Substitutional Sr on the In site (Sr_In) in tetragonal ordered In₀.₅Al₀.₅P [P4̄m2] was studied in HSE06, where its minimum Sr–P interatomic distance in charge state +2 equals 2.88 angstrom, its Sr off-site displacement, q = +2 equals 0.80 angstrom, its minimum Sr–P interatomic distance in charge state 0 equals 2.81 angstrom, its Sr off-site displacement, q = 0 equals 0.35 angstrom, its minimum Sr–P interatomic distance in charge state -1 equals 2.78 angstrom and its Sr off-site displacement, q = -1 equals 0.02 angstrom.